Relaxed structures from a DFT study of Ga on Si's site at the Si core of the Frank partial of vacancy type in SiC (P63mc)

They can include metastable forms and reference structures, such as a clean host or a free molecule. Learned potentials proposed many of the starting structures, and made any amorphous part.

The defect in the dipole's cell (C360GaSi359, net moment 1 μB), relaxed in r2SCAN:
720
Lattice="15.9459 -19.0004 0.0069 16.0182 19.0004 0.1043 0 0 12.3107" pbc="T T T"
C 15.935 -9.072 0.032
Si 19.473 -8.437 0.048
C 14.196 -6.486 0.05
C 21.252 -8.998 0.051
C 19.48 -6.549 0.07
Si 15.982 -5.93 0.067
Si 21.236 -5.871 0.073
C 16.031 -4.059 0.103
C 21.251 -4.004 0.093
C 10.711 -3.705 0.067
Si 17.795 -3.44 0.107
Si 12.55 -3.335 0.102
C 17.874 -1.565 0.146
Si 21.358 -0.93 0.146
C 8.989 2.863 0.119
C 10.688 5.602 0.116
Si 7.116 5.744 0.066
C 16.011 5.929 0.122
C 21.277 5.855 0.105
Si 12.457 6.373 0.118
Si 17.769 6.573 0.114
C 7.126 7.652 0.064
C 12.468 8.251 0.096
C 17.768 8.464 0.09
Si 10.659 8.679 0.086
Si 15.991 9.078 0.09
C 10.663 10.56 0.065
C 12.693 -1.51 0.185
Si 10.982 -0.87 0.234
Si 16.133 -0.936 0.158
C 16.13 0.93 0.189
Si 14.391 1.55 0.205
Si 19.537 1.556 0.212
C 14.296 3.409 0.161
C 19.496 3.423 0.152
Si 10.734 3.744 0.153
Si 21.248 4 0.152
Si 16.032 4.057 0.15
C 11.045 0.918 0.293
C 21.297 0.91 0.287
Si 9.224 1.023 0.398
Si 6.354 0.232 1.223
C 4.493 -0.357 1.345
C 7.999 -3.314 1.406
C 2.629 -2.902 1.445
Si 4.457 -2.305 1.418
Si 0.792 0.321 1.431
C 25.303 0.441 1.384
C 16.781 -16.754 1.471
C 18.616 -14.201 1.521
C 13.231 -14.035 1.503
Si 15.03 -13.488 1.514
Si 20.404 -13.52 1.548
C 15.04 -11.568 1.543
C 9.728 -11.088 1.522
Si 13.285 -10.82 1.538
C 7.944 -8.381 1.502
Si 11.514 -8.143 1.539
C 6.166 -5.671 1.476
Si 7.97 -5.22 1.462
Si 24.233 -1.116 1.542
Si 27.237 0.504 1.503
C 6.348 2.285 1.479
Si 2.661 2.876 1.47
C 20.4 -11.59 1.574
Si 18.606 -10.998 1.562
C 18.598 -9.097 1.581
C 13.265 -8.928 1.555
C 23.925 -8.75 1.6
Si 16.83 -8.457 1.577
Si 22.118 -8.309 1.595
C 16.844 -6.567 1.603
C 22.118 -6.44 1.609
C 11.52 -6.262 1.557
Si 18.61 -5.939 1.612
Si 13.34 -5.831 1.591
Si 23.868 -5.716 1.601
C 18.647 -4.064 1.64
C 13.399 -3.981 1.637
C 23.846 -3.896 1.599
Si 15.183 -3.418 1.647
Si 20.397 -3.408 1.64
Si 9.818 -3.009 1.609
Si 25.504 -2.985 1.591
C 29.121 -2.952 1.579
C 30.909 -0.311 1.551
C 27.368 2.519 1.568
Si 29.189 3.024 1.578
Si 8.037 3.306 1.632
Si 23.876 3.815 1.596
C 8.028 5.216 1.618
C 23.931 5.656 1.596
Si 25.753 6.018 1.61
Si 9.776 6.095 1.646
Si 20.414 6.513 1.643
C 9.797 7.978 1.628
Si 7.981 8.371 1.605
C 15.123 8.421 1.633
C 20.418 8.394 1.621
Si 23.993 8.731 1.611
Si 13.329 8.94 1.631
Si 18.655 9.08 1.624
C 13.32 10.838 1.608
C 18.642 10.977 1.606
Si 11.511 11.297 1.602
Si 22.202 11.42 1.602
Si 16.858 11.633 1.604
C 11.498 13.212 1.59
C 16.843 13.554 1.584
Si 13.223 14.083 1.586
Si 18.639 14.174 1.577
Si 14.978 16.749 1.561
C 15.279 -1.554 1.694
C 20.49 -1.544 1.679
Si 13.551 -0.916 1.721
Si 18.732 -0.941 1.689
C 18.706 0.926 1.742
Si 16.962 1.563 1.725
C 11.681 3.32 1.704
C 16.898 3.438 1.692
C 22.094 3.362 1.688
Si 13.41 3.989 1.695
Si 18.641 4.058 1.689
C 13.372 5.839 1.661
C 18.641 5.933 1.655
Si 15.124 6.536 1.656
C 9.952 -1.179 1.802
C 13.571 0.926 1.754
Si 11.83 1.506 1.806
Si 22.188 1.518 1.871
C 8.766 -0.068 2.045
C 7.283 -0.558 2.61
Si 7.181 -2.507 2.9
Si 3.567 0.305 2.92
Si 24.5 1.272 2.855
C 14.042 -16.693 3.01
Si 15.873 -16.099 3.016
C 15.912 -14.172 3.049
Si 12.382 -13.296 3.047
Si 8.848 -7.844 3.041
C 8.833 -5.945 3.019
Si 5.313 -4.944 3.008
C 5.347 -3.001 2.968
C 1.724 -0.326 2.958
C 3.585 2.237 3.001
Si 5.402 2.907 3.027
Si 17.711 -13.557 3.063
C 17.716 -11.637 3.094
C 12.382 -11.381 3.072
Si 15.941 -10.97 3.088
Si 21.263 -10.888 3.121
Si 10.637 -10.563 3.063
C 15.935 -9.073 3.109
C 21.252 -8.999 3.129
C 10.601 -8.672 3.072
Si 14.178 -8.365 3.101
Si 19.473 -8.437 3.126
Si 24.799 -8.045 3.141
C 14.196 -6.487 3.127
C 19.481 -6.548 3.148
C 24.801 -6.174 3.139
Si 15.982 -5.93 3.145
Si 10.662 -5.569 3.095
Si 26.524 -5.271 3.135
C 10.711 -3.705 3.144
Si 22.994 -3.321 3.136
C 26.496 -3.34 3.13
Si 28.169 -2.341 3.107
C 23.16 -1.42 3.111
C 28.075 -0.273 3.07
Si 29.971 0.351 3.084
C 24.7 3.094 3.102
Si 26.551 3.325 3.118
C 5.382 4.87 3.08
C 26.599 5.25 3.14
Si 7.116 5.744 3.144
Si 23.073 6.337 3.144
C 7.126 7.651 3.142
C 23.075 8.21 3.148
C 10.664 10.56 3.143
C 21.304 10.85 3.143
C 15.976 10.979 3.147
Si 14.176 11.549 3.144
Si 19.538 11.589 3.141
C 14.151 13.486 3.126
C 19.53 13.508 3.12
Si 15.931 14.185 3.121
C 15.909 16.112 3.101
Si 17.73 16.75 3.087
Si 21.237 -5.869 3.151
C 16.031 -4.059 3.18
C 21.254 -4 3.17
Si 17.795 -3.439 3.185
Si 12.55 -3.335 3.18
C 17.874 -1.565 3.223
Si 16.134 -0.936 3.235
Si 21.363 -0.915 3.223
C 8.989 2.863 3.197
C 14.295 3.409 3.238
C 19.493 3.423 3.23
Si 10.734 3.744 3.231
Si 21.248 3.994 3.224
Si 16.032 4.057 3.228
C 10.688 5.602 3.193
C 16.01 5.929 3.199
C 21.275 5.854 3.183
Si 12.457 6.373 3.196
Si 17.769 6.573 3.191
C 12.468 8.25 3.174
C 17.768 8.464 3.167
Si 10.659 8.678 3.164
Si 21.321 8.962 3.156
Si 15.991 9.078 3.168
C 12.693 -1.51 3.262
Si 10.982 -0.87 3.312
C 16.13 0.93 3.264
Si 14.392 1.55 3.281
Si 19.546 1.553 3.293
C 11.045 0.918 3.37
C 21.285 0.917 3.365
Si 9.224 1.023 3.475
Si 6.355 0.232 4.301
C 4.495 -0.357 4.424
C 25.263 0.458 4.44
C 16.782 -16.754 4.55
Si 7.971 -5.22 4.54
C 8 -3.314 4.484
C 2.631 -2.902 4.523
Si 4.458 -2.305 4.496
Si 0.792 0.322 4.507
Si 2.662 2.876 4.548
C 18.616 -14.201 4.598
C 13.231 -14.037 4.581
Si 15.03 -13.489 4.592
Si 20.404 -13.52 4.626
C 15.04 -11.569 4.621
C 9.729 -11.094 4.597
Si 18.606 -10.998 4.639
Si 13.285 -10.821 4.615
C 13.265 -8.928 4.633
C 7.945 -8.381 4.579
Si 11.515 -8.143 4.617
C 11.521 -6.261 4.634
C 6.166 -5.671 4.554
C 29.115 -2.942 4.649
Si 24.232 -1.107 4.622
C 30.899 -0.31 4.623
Si 27.197 0.526 4.57
C 6.348 2.285 4.557
C 27.365 2.521 4.648
Si 14.977 16.751 4.636
C 20.4 -11.59 4.652
C 18.598 -9.097 4.658
C 23.924 -8.751 4.678
Si 16.829 -8.458 4.654
Si 22.118 -8.309 4.673
C 16.844 -6.567 4.68
C 22.118 -6.44 4.686
Si 18.61 -5.939 4.69
Si 13.34 -5.83 4.669
Si 23.867 -5.715 4.678
C 18.647 -4.064 4.717
C 13.399 -3.981 4.714
C 23.845 -3.894 4.675
Si 15.183 -3.418 4.725
Si 20.397 -3.407 4.716
Si 9.818 -3.009 4.687
Si 25.501 -2.981 4.671
Si 29.188 3.025 4.658
Si 8.037 3.306 4.71
Si 23.878 3.803 4.661
C 8.028 5.216 4.696
C 23.931 5.65 4.669
C 13.372 5.839 4.739
C 18.64 5.933 4.733
Si 25.755 6.006 4.683
Si 9.776 6.094 4.724
Si 15.125 6.536 4.734
Si 20.412 6.514 4.718
C 9.797 7.978 4.706
Si 7.981 8.37 4.683
C 15.124 8.421 4.711
C 20.416 8.395 4.698
Si 23.994 8.73 4.687
Si 13.329 8.938 4.708
Si 18.654 9.08 4.702
C 13.32 10.836 4.686
C 18.642 10.977 4.684
Si 11.511 11.295 4.68
Si 22.202 11.42 4.68
Si 16.859 11.632 4.682
C 11.498 13.21 4.668
C 16.844 13.553 4.662
Si 13.222 14.082 4.661
Si 18.64 14.174 4.655
C 15.278 -1.553 4.771
C 20.492 -1.544 4.754
Si 13.551 -0.915 4.799
Si 18.733 -0.938 4.765
C 13.571 0.926 4.83
C 18.698 0.927 4.818
Si 16.96 1.562 4.802
C 11.68 3.32 4.782
C 16.895 3.438 4.769
C 22.092 3.362 4.764
Si 13.41 3.989 4.772
Si 18.639 4.058 4.763
C 9.952 -1.179 4.88
Si 11.83 1.506 4.883
Si 22.171 1.516 4.949
C 8.766 -0.068 5.123
C 7.284 -0.558 5.688
Si 24.482 1.273 5.925
C 5.347 -3.001 6.046
Si 7.181 -2.507 5.978
C 1.722 -0.326 6.034
Si 3.566 0.305 5.996
C 14.039 -16.694 6.088
Si 15.87 -16.1 6.095
C 15.911 -14.173 6.127
Si 17.71 -13.558 6.141
Si 12.38 -13.297 6.125
C 12.381 -11.381 6.15
Si 10.637 -10.563 6.138
C 10.601 -8.672 6.148
Si 8.848 -7.844 6.118
C 8.833 -5.945 6.097
Si 5.313 -4.944 6.086
C 28.058 -0.273 6.116
C 3.585 2.237 6.079
Si 5.402 2.907 6.105
C 17.715 -11.638 6.171
Si 15.941 -10.97 6.165
Si 21.263 -10.888 6.199
C 15.935 -9.074 6.186
C 21.252 -8.999 6.206
Si 14.178 -8.365 6.179
Si 19.473 -8.437 6.203
Si 24.799 -8.046 6.218
C 14.196 -6.487 6.205
C 19.481 -6.548 6.226
C 24.801 -6.175 6.214
Si 15.982 -5.93 6.222
Si 21.236 -5.869 6.228
Si 10.662 -5.569 6.173
Si 26.524 -5.272 6.213
C 21.253 -4.002 6.247
C 10.711 -3.705 6.222
Si 22.992 -3.321 6.213
C 26.494 -3.342 6.207
Si 28.164 -2.339 6.181
C 23.153 -1.423 6.188
Si 29.961 0.351 6.157
C 24.696 3.094 6.177
Si 26.546 3.322 6.2
C 5.382 4.87 6.158
C 26.598 5.25 6.217
Si 7.116 5.744 6.222
Si 23.072 6.339 6.216
C 7.126 7.651 6.22
C 23.075 8.211 6.223
C 17.769 8.464 6.245
Si 10.66 8.678 6.242
Si 21.32 8.962 6.233
Si 15.991 9.078 6.246
C 10.664 10.559 6.221
C 21.304 10.851 6.221
C 15.976 10.978 6.225
Si 14.176 11.548 6.22
Si 19.538 11.589 6.219
C 14.151 13.485 6.2
C 19.53 13.508 6.198
Si 15.931 14.185 6.197
C 15.908 16.112 6.175
Si 17.73 16.749 6.164
C 16.031 -4.059 6.258
Si 17.794 -3.439 6.262
Si 12.55 -3.335 6.258
C 17.872 -1.565 6.298
C 12.694 -1.51 6.34
Si 16.133 -0.936 6.311
Si 21.358 -0.916 6.299
C 16.127 0.93 6.342
C 8.989 2.863 6.275
C 14.294 3.409 6.316
C 19.49 3.424 6.305
Si 10.734 3.744 6.309
Si 21.244 3.999 6.293
Si 16.031 4.057 6.305
C 10.689 5.602 6.271
C 16.01 5.929 6.277
C 21.273 5.858 6.257
Si 12.457 6.373 6.274
Si 17.769 6.573 6.268
C 12.468 8.25 6.252
Si 10.982 -0.87 6.389
C 11.046 0.918 6.448
C 21.269 0.916 6.442
Si 14.39 1.55 6.36
Si 19.536 1.553 6.365
Si 9.224 1.023 6.553
Si 6.354 0.232 7.379
C 4.493 -0.357 7.502
C 25.257 0.454 7.518
C 16.779 -16.755 7.628
C 6.166 -5.671 7.632
Si 7.971 -5.22 7.618
C 8 -3.315 7.562
C 2.629 -2.902 7.601
Si 4.457 -2.305 7.574
Si 0.788 0.32 7.582
Si 27.198 0.508 7.648
C 6.348 2.285 7.635
Si 2.66 2.876 7.626
C 18.615 -14.202 7.676
C 13.229 -14.037 7.659
Si 15.028 -13.489 7.671
Si 20.404 -13.52 7.703
C 15.04 -11.569 7.699
C 20.4 -11.59 7.729
C 9.728 -11.088 7.672
Si 18.606 -10.999 7.717
Si 13.285 -10.82 7.692
C 18.597 -9.098 7.736
C 13.265 -8.927 7.71
Si 16.829 -8.457 7.732
C 7.944 -8.381 7.657
Si 11.514 -8.143 7.694
C 11.52 -6.262 7.712
Si 13.34 -5.83 7.746
C 23.845 -3.9 7.749
Si 25.498 -2.981 7.749
C 29.118 -2.953 7.717
Si 24.223 -1.111 7.7
C 30.9 -0.312 7.693
C 27.361 2.517 7.729
Si 29.182 3.022 7.739
Si 23.874 3.816 7.728
C 23.929 5.659 7.742
C 11.497 13.211 7.745
C 16.843 13.553 7.739
Si 13.222 14.083 7.734
Si 18.639 14.174 7.732
Si 14.974 16.749 7.71
C 23.925 -8.751 7.756
Si 22.118 -8.31 7.75
C 16.844 -6.568 7.758
C 22.117 -6.441 7.764
Si 18.609 -5.94 7.767
Si 23.867 -5.718 7.754
C 18.645 -4.065 7.794
C 13.399 -3.981 7.792
Si 15.183 -3.418 7.802
Si 20.394 -3.41 7.792
Si 9.818 -3.009 7.764
C 15.279 -1.553 7.849
C 20.483 -1.547 7.828
Si 18.727 -0.94 7.841
Si 8.037 3.305 7.788
C 16.895 3.439 7.847
C 22.086 3.373 7.833
Si 18.638 4.059 7.838
C 8.028 5.216 7.774
C 13.372 5.839 7.817
C 18.64 5.933 7.811
Si 25.753 6.016 7.757
Si 9.776 6.094 7.802
Si 15.125 6.536 7.812
Si 20.413 6.515 7.794
C 9.797 7.978 7.784
Si 7.981 8.371 7.761
C 15.123 8.421 7.789
C 20.417 8.395 7.776
Si 23.994 8.731 7.764
Si 13.329 8.94 7.786
Si 18.654 9.08 7.78
C 13.32 10.838 7.763
C 18.642 10.977 7.762
Si 11.511 11.296 7.758
Si 22.202 11.42 7.758
Si 16.858 11.633 7.76
Si 13.551 -0.915 7.877
C 13.571 0.926 7.909
C 18.693 0.927 7.894
Si 16.956 1.563 7.881
C 11.68 3.32 7.86
Si 13.41 3.989 7.85
C 9.952 -1.179 7.958
Si 11.83 1.506 7.962
Si 22.163 1.527 8
C 8.766 -0.068 8.201
C 7.283 -0.558 8.766
Si 24.437 1.302 8.957
C 5.347 -3.002 9.123
Si 7.181 -2.508 9.055
C 1.717 -0.326 9.112
C 28.088 -0.337 9.128
Si 3.563 0.304 9.074
C 14.028 -16.698 9.167
Si 15.863 -16.103 9.173
C 15.91 -14.174 9.205
Si 17.709 -13.559 9.218
Si 12.379 -13.291 9.203
C 17.715 -11.638 9.249
C 12.382 -11.377 9.227
Si 15.942 -10.968 9.243
Si 10.636 -10.563 9.216
C 10.6 -8.672 9.227
Si 8.847 -7.844 9.196
C 8.833 -5.945 9.174
Si 5.313 -4.944 9.163
Si 28.169 -2.33 9.244
Si 29.945 0.337 9.227
C 3.584 2.236 9.156
Si 5.401 2.907 9.182
C 24.691 3.109 9.24
C 5.381 4.87 9.235
Si 17.727 16.75 9.241
Si 21.263 -10.888 9.277
C 15.935 -9.072 9.263
C 21.252 -8.999 9.284
Si 14.178 -8.365 9.256
Si 19.472 -8.438 9.281
Si 24.799 -8.044 9.296
C 14.196 -6.486 9.283
C 19.479 -6.55 9.303
C 24.801 -6.173 9.293
Si 15.982 -5.93 9.3
Si 21.234 -5.872 9.306
Si 10.662 -5.569 9.25
Si 26.523 -5.267 9.291
C 16.031 -4.059 9.336
C 21.248 -4.007 9.324
C 10.711 -3.705 9.3
Si 17.794 -3.44 9.34
Si 12.55 -3.335 9.335
Si 22.987 -3.333 9.285
C 26.495 -3.338 9.283
C 23.131 -1.449 9.254
Si 26.543 3.347 9.274
C 26.593 5.269 9.286
C 10.689 5.602 9.349
Si 7.116 5.744 9.299
C 21.274 5.859 9.337
Si 23.075 6.336 9.295
Si 17.769 6.573 9.346
C 7.126 7.651 9.297
C 23.076 8.209 9.303
C 12.468 8.251 9.329
C 17.769 8.464 9.323
Si 10.659 8.679 9.32
Si 21.321 8.961 9.311
Si 15.991 9.078 9.323
C 10.663 10.56 9.299
C 21.304 10.85 9.299
C 15.975 10.98 9.302
Si 14.175 11.551 9.299
Si 19.538 11.589 9.297
C 14.149 13.49 9.279
C 19.529 13.508 9.276
Si 15.929 14.187 9.275
C 15.905 16.113 9.253
C 17.873 -1.565 9.378
C 12.694 -1.51 9.418
Si 16.133 -0.936 9.39
Si 21.351 -0.93 9.37
C 16.128 0.93 9.422
Si 14.39 1.55 9.438
Si 19.526 1.556 9.438
C 8.989 2.863 9.353
C 14.295 3.409 9.394
C 19.491 3.424 9.383
Si 10.734 3.744 9.387
Si 21.242 4.004 9.36
Si 16.032 4.057 9.383
C 16.011 5.93 9.355
Si 12.457 6.373 9.351
Si 10.982 -0.87 9.467
C 11.045 0.918 9.526
C 21.272 0.911 9.505
Si 9.224 1.023 9.631
Si 6.353 0.232 10.456
C 7.999 -3.315 10.639
C 4.492 -0.357 10.579
C 24.982 0.516 10.587
C 16.778 -16.756 10.704
C 13.237 -14.022 10.737
Si 15.031 -13.483 10.748
C 7.945 -8.381 10.735
C 6.166 -5.671 10.71
Si 7.97 -5.22 10.695
C 2.629 -2.902 10.678
Si 4.456 -2.305 10.651
Si 0.782 0.32 10.66
Ga 27.196 0.538 10.734
C 6.348 2.285 10.712
Si 2.659 2.875 10.703
C 18.615 -14.202 10.753
Si 20.403 -13.521 10.781
C 15.043 -11.564 10.776
C 20.4 -11.59 10.807
C 9.726 -11.091 10.752
Si 18.606 -10.999 10.795
Si 13.286 -10.819 10.77
C 18.597 -9.098 10.814
C 13.266 -8.927 10.788
C 23.925 -8.75 10.834
Si 16.829 -8.458 10.81
Si 22.119 -8.308 10.828
Si 11.514 -8.143 10.772
C 16.844 -6.568 10.836
C 22.119 -6.439 10.842
C 11.52 -6.262 10.79
Si 18.609 -5.94 10.845
Si 13.34 -5.831 10.824
Si 23.869 -5.711 10.833
C 23.847 -3.888 10.83
Si 9.818 -3.009 10.842
Si 25.504 -2.961 10.825
C 29.111 -2.937 10.802
Si 24.166 -1.122 10.774
C 30.889 -0.312 10.775
C 27.347 2.634 10.809
Si 29.172 3.038 10.814
Si 23.881 3.798 10.804
C 23.928 5.645 10.826
Si 25.751 6.013 10.835
Si 7.981 8.371 10.838
Si 23.994 8.731 10.843
C 13.319 10.839 10.841
C 18.642 10.977 10.839
Si 11.511 11.298 10.835
Si 22.202 11.42 10.835
Si 16.858 11.634 10.837
C 11.497 13.212 10.822
C 16.842 13.554 10.817
Si 13.219 14.091 10.815
Si 18.638 14.175 10.81
Si 14.97 16.751 10.79
C 18.646 -4.065 10.873
C 13.399 -3.981 10.87
Si 15.183 -3.418 10.88
Si 20.396 -3.411 10.871
C 15.279 -1.553 10.928
C 20.489 -1.546 10.91
Si 18.73 -0.941 10.921
Si 8.037 3.306 10.865
C 11.681 3.32 10.938
C 16.898 3.439 10.926
C 22.087 3.366 10.912
Si 13.41 3.989 10.928
Si 18.64 4.06 10.919
C 8.028 5.216 10.851
C 13.372 5.839 10.895
C 18.641 5.933 10.889
Si 9.776 6.095 10.879
Si 15.125 6.536 10.89
Si 20.414 6.514 10.875
C 9.797 7.978 10.861
C 15.123 8.421 10.867
C 20.417 8.394 10.855
Si 13.328 8.94 10.864
Si 18.654 9.08 10.858
C 9.952 -1.179 11.035
Si 13.551 -0.916 10.955
C 13.571 0.926 10.987
C 18.701 0.928 10.975
Si 11.83 1.506 11.04
Si 16.958 1.563 10.96
Si 22.056 1.549 11.064
C 8.766 -0.068 11.278
C 7.283 -0.558 11.843
Si 7.18 -2.508 12.133
C 14.033 -16.697 12.241
Si 15.865 -16.102 12.248
Si 5.313 -4.944 12.241
C 5.346 -3.001 12.201
C 1.718 -0.326 12.189
Si 3.563 0.305 12.151
Si 24.576 1.295 12.178
C 3.584 2.236 12.233
C 15.911 -14.173 12.281
Si 17.71 -13.558 12.296
Si 12.381 -13.292 12.279
C 17.716 -11.638 12.327
C 12.381 -11.378 12.305
Si 15.942 -10.968 12.321
Si 10.635 -10.563 12.295
C 10.6 -8.672 12.304
Si 14.178 -8.364 12.334
Si 8.847 -7.844 12.274
C 8.833 -5.945 12.252
Si 10.662 -5.569 12.328
Si 29.959 0.335 12.324
Si 5.402 2.907 12.26
C 24.684 3.104 12.346
C 5.381 4.87 12.313
C 15.905 16.114 12.332
Si 17.727 16.75 12.319
Si 21.263 -10.888 12.354
Si 24.799 -8.043 12.373
C 24.801 -6.172 12.371
Si 26.524 -5.266 12.367
Si 22.99 -3.328 12.373
C 26.498 -3.336 12.361
Si 28.177 -2.329 12.352
C 23.142 -1.435 12.355
C 28.115 -0.334 12.366
Si 26.56 3.352 12.351
C 26.59 5.268 12.383
Si 23.075 6.336 12.375
C 23.076 8.209 12.38
Si 21.321 8.961 12.389
C 21.304 10.85 12.377
C 15.975 10.98 12.38
Si 14.175 11.552 12.376
Si 19.538 11.589 12.374
C 14.149 13.49 12.357
C 19.529 13.508 12.353
Si 15.929 14.187 12.352
